Calculated properties

With DFT-PBE, we obtain for CsAuSe (Cmcm) (remark: without LO-TO splitting) a top zone-centre optical mode of 222 cm⁻¹.

With PET-OMat-S (machine-learned potential), we obtain for Cd₄HgS₅ (R3m) (remark: without LO-TO splitting) a top zone-centre optical mode of 280 cm⁻¹.

With MACE-MPA-0 (machine-learned potential), we obtain for B₂NP (R3m) (remark: without LO-TO splitting) a top zone-centre optical mode of 767 cm⁻¹.

Calculations on WNi (P4/mmm) with DFT-PBEsol (remark: without LO-TO splitting) yield a top zone-centre optical mode of 226 cm⁻¹.

Calculations on BVC₂ (P6₃mc) with PET-OMat-S (machine-learned potential) (remark: without LO-TO splitting) yield a top zone-centre optical mode of 746 cm⁻¹.

Calculations on Zr₄AlSn (P6̄m2) with PET-OMAD-S (machine-learned potential) (remark: without LO-TO splitting) yield a top zone-centre optical mode of 277 cm⁻¹.

With DFT-PBEsol, we obtain for GeSiO4 (Cmmm) (+2% uniaxial strain along [001]) (remark: without LO-TO splitting) a top zone-centre optical mode of 874 cm⁻¹.

With PW91, we obtain for KSnPBr₂ (P6̄m2) (remark: without LO-TO splitting) a top zone-centre optical mode of 290 cm⁻¹.

With DFT-PBE, we obtain for GaScO₃ (R3̄c) (remark: without LO-TO splitting) a top zone-centre optical mode of 637 cm⁻¹.

With PET-OMAD-S (machine-learned potential), we obtain for Ga2Al2N3Sb (Pm) (remark: without LO-TO splitting) a top zone-centre optical mode of 772 cm⁻¹.

Calculations on In₂PSb (R3̄m) with PET-OMat-S (machine-learned potential) (remark: without LO-TO splitting) yield a top zone-centre optical mode of 171 cm⁻¹.

Calculations on B2 ScAl (Pm-3m) (-2.4% biaxial strain in the (001) plane) with DFT-PBEsol (remark: doubtful: differences from other cells or methods may come from unequal k-meshes, smearings or other settings; without LO-TO splitting) yield a top zone-centre optical mode of 295 cm⁻¹.

Calculations on Cd2SeTe (R3m) with SevenNet-l3i5 (machine-learned potential) (remark: without LO-TO splitting) yield a top zone-centre optical mode of 164 cm⁻¹.

Calculations on VRuSi (P-62m) with PET-OMat-S (machine-learned potential) (remark: without LO-TO splitting) yield a top zone-centre optical mode of 472 cm⁻¹.

Calculations on MnZnTe₂ (P3̄m1) with DFT-PBEsol (remark: not the ground state; without LO-TO splitting) yield a top zone-centre optical mode of 161 cm⁻¹.

Calculations on InGaSeTe (R3m) ((0001) plane strained biaxially by -1%) with PBE+D3(BJ) (remark: without LO-TO splitting) yield a top zone-centre optical mode of 249 cm⁻¹.

Calculations on TiTaAl₆ (Cmmm) with EAM (force field) (remark: without LO-TO splitting) yield a top zone-centre optical mode of 303 cm⁻¹.

With DFT-PBEsol, we obtain for RuB2 (Pmmn) (-2.4% uniaxial strain along [100], other dimensions held) (remark: without LO-TO splitting) a top zone-centre optical mode of 870 cm⁻¹.

Calculations on rock-salt yttrium arsenide (Fm3̄m) (under an applied pressure of 4.5 GPa) with DFT-PBEsol (remark: without LO-TO splitting) yield a top zone-centre optical mode of 210 cm⁻¹.

Calculations on BeZn₃Te₄ (P3m1) (under +3.6% shear between [11̄00] and [0001]) with PET-OMat-S (machine-learned potential) (remark: without LO-TO splitting) yield a top zone-centre optical mode of 449 cm⁻¹.

With DFT-r2SCAN, we obtain for a sheet of ThTe3 (remark: without LO-TO splitting) a top zone-centre optical mode of 195 cm⁻¹.

With DFT (LDA), we obtain for ZrSe₂ (zirconium diselenide) (P3̄m1) (remark: without LO-TO splitting) a top zone-centre optical mode of 254 cm⁻¹.

Calculations on Zn4S2SeTe (Pmm2) (-2% biaxial strain in the (010) plane) with DFT-PBEsol (remark: without LO-TO splitting) yield a top zone-centre optical mode of 309 cm⁻¹.

Calculations on ScGaB2N4 (P-42m) with DFT-PBEsol (remark: without LO-TO splitting) yield a top zone-centre optical mode of 871 cm⁻¹.